- Nb2Co2Pt [P4/mbm]: r²SCAN real relative permittivity (n² − k²) at 633 nm 10, optical dielectric constant (imaginary part, 633 nm) 29
- Y₆Bi₂TeSe₃ [C2/m, monoclinic]: r2SCAN+rVV10 free-carrier plasma energy without interband screening 3.21 eV, minimum unscreened ħω_p over polarizations 2.76 eV, ħω of the lowest plasmon 15.57 eV, solar absorptance αs (opaque) 56 %, visible light transmission (VLT) through a 10 nm film 53 %, hyperbolic bandwidth 0.30 eV
- Hf₂N [Pnnm, orthorhombic]: r²SCAN B0 200 GPa
- RuRh₂Pd₂ [P-3m1, trigonal]: r²SCAN C11 440 GPa, C12 179 GPa, C13 133 GPa, C33 411 GPa, C44 58.6 GPa, C14 -4.1 GPa